m-ZrO2, Tc atom occupying a Zr lattice site (TcZr), charge -1, spin 1, about C1 symmetry, nucleus: Tc with 6 O at 2.00 to 2.22 Å, part of the defect and with the most spin
functional: r2SCAN on HSE06 geometries
remark: not checked against measurements
⁹⁹Tc nuclear quadrupole coupling constant (NQCC), eQV_zz/h: -52.8 MHz

Zn(OH)(H2O)2-OIn(OH)2(H2O) cluster (model of an In-, Ga-, Zn- or Sn-based oxide such as IGZO or ITO) undergoing Zn-O bond cleavage by oxalic acid in aqueous solution, 1 M etchant, 3 more waters treated explicitly, bond from the metal to the incoming group forms first
functional: B3LYP-D4/C-PCM
remark: this method missed its lab check; the metal has fewer neighbors than in many solids, so may react far more easily than its film; the metal may hold too few waters; ωB97M-V's barriers on metals are below measured ones; forms with a further bridge, which can be much lower, were left out
free-energy increase ΔG at 25 °C between the two states identified by ωB97M-V as setting the barrier: 35.3 kJ/mol

pristine (10-10) face of GaN, ordered monolayer of the phosphonic acid C6H6F9O3P (R-PO(OH)2 → RPO3H* + H*, R = 1H,1H,2H,2H-perfluorohexyl, H* on a surface anion), 2.03 molecules/nm², 1 per cell
functional: optB88-vdW on rev-vdW-DF2 geometries
remark: not checked against measurements; protons moved, so the layer isn't quite the equation's product
ΔE_rxn per molecule (vs uncoated surface + gas, negative if favourable): -5.98 eV

reaction of NbCl5 with CH3CH2OH to form Nb(CH3CH2O)Cl4 and HCl in the gas phase
functional: transition-state theory with Eckart tunneling on ωB97M-V//ωB97X-D3(BJ)
remark: this method missed its lab check on rates; overstated, as the saddle lies below the reactants
log10 of the per-collision reaction probability at 100 °C in the high-pressure limit: -4.2
log10 of the per-collision reaction probability at 200 °C in the high-pressure limit: -4.5
log10 of the per-collision reaction probability at 300 °C in the high-pressure limit: -4.6
log10 of the per-collision reaction probability at 400 °C in the high-pressure limit: -4.7

β-Si3N4(0001) with surface densities of 6.0 nm⁻² for NH2 and 6.0 nm⁻² for NH, band of the C-C stretch of CH bonded to two C and Ru (the lower in wavenumber of 2 such; one mode per cell) at the reacting site after the step N-H* + RuCp2 → N-Ru(C5H5)* + CpH, simulation cell of 1.5 nm²
functional: PBEsol
remark: not checked against measurements; the product may have lower forms; rough, from few k-points
in-plane infrared intensity Ix + Iy per cell: 6.1 km/mol

a-InGaZnO (In:Ga:Zn = 2:1:3), Ga atom (bonded to 4 O; 3.74 Å from the defect) at an O vacancy (charge +2; the missing O was bonded to 2 In and 1 Zn; nearest metals Zn at 2.3 Å, In at 2.3 Å, In at 2.8 Å, In at 3.1 Å and In at 3.2 Å)
functional: r2SCAN
remark: not checked against measurements; a learned potential made the glass; without the cell's charged background, about 0.2 eV higher per unit of positive charge; with the core hole its sign may differ
initial-state Ga 1s core-level shift (CLS) from the mean Ga binding energy in the defect-free film: 0.21 eV
initial-state Ga 1s core-level shift (CLS) from the same atom's binding energy in the pristine structure: 0.17 eV

V2N (P-31m, #162), vacancy-mediated Sn diffusion, substitutional on the V site, paired with a V vacancy, chemical potentials limited by the elemental phases or spontaneous vacancy formation, competing compounds neglected
functional: r2SCAN
remark: this method missed its lab check; diffusion in real samples may be far faster
Ea for diffusion, equilibrium cv, V-rich: 4.94 eV
Ea for diffusion, equilibrium cv, N-rich: 3.30 eV

a shorted capacitor of polar (Pca21) ZrO2 (001) between W-ended WN(0001) electrodes, 8 cation planes thick, NiAs-type WN strained to fit the film, abrupt single-domain model, polarization counted from cubic fluorite
functional: r2SCAN+rVV10
remark: this method missed its lab check; the electrode is strained by up to 6.8%; includes any change in the interface's bonding
change in the interfacial barrier EC − EF on ferroelectric switching (P away from minus toward the electrode): -0.21 eV
effective screening length of the electrodes: -0.017 Å